{"compound": "15R-SiC", "space_group": "R3m", "method": "r²SCAN", "E_form [eV/atom]": -0.36, "experiment": "formation enthalpy -65.6 kJ/mol (15R, 298 K)"}
{"compound": "ordered W0.75Mo0.25", "space_group": "P42/mmc, No. 131", "method": "GGA-PBEsol", "E_form [eV/atom]": 0.09}